First-principles data

Task: estimate the r²SCAN result for AuBaPPd2 [P4/nmm].
Answer: average Bader volume of Ba 23.5 Å3, average Bader volume of Pd 20.0 Å3, average Bader volume of Au 22.7 Å3 and average Bader volume of P 17.1 Å3

Task: estimate the r²SCAN result for CaF6NaTl [P4_2nm].
Answer: average Bader volume of Na 8.2 Å3, average Bader volume of Tl 15.3 Å3, average Bader volume of Ca 12.0 Å3 and average Bader volume of F 17.3 Å3

Task: estimate the r²SCAN result for MgMn2Pd9 [P4/mmm].
Answer: average Bader volume of Mg 5.4 Å3, average Bader volume of Mn 10.8 Å3 and average Bader volume of Pd 17.0 Å3

Q: What does r²SCAN give for KTP-type silver titanyl phosphate?
A: The average Bader volume of Ag is 22.2 Å3, the average Bader volume of Ti is 6.9 Å3, the average Bader volume of P is 2.7 Å3 and the average Bader volume of O is 14.2 Å3.

Q: What does r²SCAN give for NiPt4V3 [Pmmm]?
A: The average Bader volume of V is 9.6 Å3, the average Bader volume of Ni is 11.1 Å3 and the average Bader volume of Pt is 18.0 Å3.

Task: estimate the r²SCAN result for SrAg3Ga2 [C2/m].
Answer: average Bader volume of Sr 20.5 Å3, average Bader volume of Ag 21.6 Å3 and average Bader volume of Ga 21.6 Å3

Task: estimate the r2SCAN+rVV10 result for CuGeTe4 [C2/m].
Answer: average Bader volume of Cu 14.0 Å3, average Bader volume of Ge 18.5 Å3 and average Bader volume of Te 29.6 Å3

Task: estimate the r²SCAN result for Ba2Cu3O6 [Fmmm].
Answer: average Bader volume of Ba 23.6 Å3, average Bader volume of Cu 11.2 Å3 and average Bader volume of O 14.5 Å3

Q: What does r²SCAN give for AgHfInMg [P4mm]?
A: The average Bader volume of Mg is 6.7 Å3, the average Bader volume of Hf is 17.7 Å3, the average Bader volume of Ag is 26.8 Å3 and the average Bader volume of In is 29.4 Å3.

Q: What does r²SCAN give for Au6BaSn2 [P4/mmm]?
A: The average Bader volume of Ba is 27.3 Å3, the average Bader volume of Au is 21.7 Å3 and the average Bader volume of Sn is 23.6 Å3.

Q: What does r²SCAN give for Cr2NRh [R3m]?
A: The average Bader volume of Cr is 9.3 Å3, the average Bader volume of Rh is 16.8 Å3 and the average Bader volume of N is 9.2 Å3.

Q: What does r²SCAN give for In5Sc4Y [P4/mmm]?
A: The average Bader volume of Y is 18.2 Å3, the average Bader volume of Sc is 13.9 Å3 and the average Bader volume of In is 31.4 Å3.

Q: What does r²SCAN give for Ga8Mg [I4/mmm]?
A: The average Bader volume of Mg is 6.5 Å3 and the average Bader volume of Ga is 19.3 Å3.

Task: estimate the r²SCAN result for AgSr2 [Pnma].
Answer: average Bader volume of Sr 29.1 Å3 and average Bader volume of Ag 57.0 Å3

Task: estimate the r²SCAN result for 6-manganese tetraphosphide.
Answer: average Bader volume of Mn 9.9 Å3 and average Bader volume of P 15.6 Å3

Q: What does r²SCAN give for Bi6AuO12 [R-3]?
A: The average Bader volume of Bi is 17.9 Å3, the average Bader volume of Au is 12.7 Å3 and the average Bader volume of O is 13.9 Å3.

Q: What does r²SCAN give for H3NiZr [Cmcm]?
A: The average Bader volume of Zr is 12.4 Å3, the average Bader volume of Ni is 12.2 Å3 and the average Bader volume of H is 4.9 Å3.

Task: estimate the r²SCAN result for Ir2PdZn9 [P4/mmm].
Answer: average Bader volume of Ir 19.7 Å3, average Bader volume of Pd 17.5 Å3 and average Bader volume of Zn 11.9 Å3

Q: What does r²SCAN give for AlGaSrZn2 [Imm2]?
A: The average Bader volume of Sr is 19.0 Å3, the average Bader volume of Zn is 20.7 Å3, the average Bader volume of Ga is 25.9 Å3 and the average Bader volume of Al is 15.0 Å3.

Task: estimate the r2SCAN+U result for O9Pu2Rb3Tl [P-3m1].
Answer: average Bader volume of Rb 23.9 Å3, average Bader volume of Tl 22.7 Å3, average Bader volume of Pu 13.5 Å3 and average Bader volume of O 15.0 Å3

Q: What does r2SCAN+rVV10 give for C5H4O3N2 [Cmc2_1]?
A: The average Bader volume of C is 7.1 Å3, the average Bader volume of H is 3.7 Å3, the average Bader volume of O is 16.8 Å3 and the average Bader volume of N is 12.7 Å3.

Task: estimate the r2SCAN+rVV10 result for β-indium monoselenide [P6_3/mmc].
Answer: average Bader volume of In 24.5 Å3 and average Bader volume of Se 34.6 Å3

Q: What does r²SCAN give for MgN4W2Zn [P-3m1]?
A: The average Bader volume of Mg is 4.4 Å3, the average Bader volume of Zn is 8.3 Å3, the average Bader volume of W is 10.8 Å3 and the average Bader volume of N is 10.9 Å3.

Q: What does r2SCAN+rVV10 give for Br8K3PbTl3 [R-3m]?
A: The average Bader volume of K is 21.9 Å3, the average Bader volume of Tl is 33.5 Å3, the average Bader volume of Pb is 25.4 Å3 and the average Bader volume of Br is 42.6 Å3.

Q: What does r²SCAN give for La3In2Ga4 [C2/m]?
A: The average Bader volume of La is 25.1 Å3, the average Bader volume of In is 28.7 Å3 and the average Bader volume of Ga is 25.1 Å3.

Q: What does r²SCAN give for AlCuNbZn [Pmmm]?
A: The average Bader volume of Nb is 16.7 Å3, the average Bader volume of Cu is 15.2 Å3, the average Bader volume of Zn is 14.8 Å3 and the average Bader volume of Al is 11.6 Å3.

Task: estimate the r²SCAN result for BrLaO4W [C2/m].
Answer: average Bader volume of La 19.0 Å3, average Bader volume of W 11.7 Å3, average Bader volume of O 17.5 Å3 and average Bader volume of Br 38.4 Å3

Q: What does r2SCAN+rVV10 give for Ca2FSb [Cmce]?
A: The average Bader volume of Ca is 14.4 Å3, the average Bader volume of Sb is 54.1 Å3 and the average Bader volume of F is 16.2 Å3.

Task: estimate the r²SCAN result for Ga5Sc4Ti [P4/mmm].
Answer: average Bader volume of Sc 12.2 Å3, average Bader volume of Ti 12.4 Å3 and average Bader volume of Ga 23.9 Å3

Q: What does r2SCAN+rVV10 give for PdSiTe4 [C2/m]?
A: The average Bader volume of Pd is 17.6 Å3, the average Bader volume of Si is 13.8 Å3 and the average Bader volume of Te is 31.4 Å3.

Q: What does r²SCAN give for CCo2Sc2Sn2 [C2/m]?
A: The average Bader volume of Sc is 11.3 Å3, the average Bader volume of Co is 13.7 Å3, the average Bader volume of Sn is 26.7 Å3 and the average Bader volume of C is 13.2 Å3.

Q: What does r2SCAN+U give for Ca2MnO6V [P-1]?
A: The average Bader volume of Ca is 11.1 Å3, the average Bader volume of Mn is 7.6 Å3, the average Bader volume of V is 6.1 Å3 and the average Bader volume of O is 12.1 Å3.